DFT results

According to HSE06 hybrid DFT, Be on B's site next to a vacancy of N in h-BN (P63/mmc) (at the measured lattice, charge -1, spin 1/2, about C2v symmetry, nucleus: Be with 2 N at 1.58 Å, part of the defect, 2.23 Å from the atom with the most spin) (remark: the sign means little, as η is near 1) has a quadrupole interaction constant eQV_zz/h for ⁹Be of 1.78 MHz and an asymmetry parameter η of 0.93.